Calculated properties

tetragonal CrV3 in P4/mmm, (110) facet, 4.1 Å thick film by GGA-PBEsol → surface formation energy 2.95 J m⁻²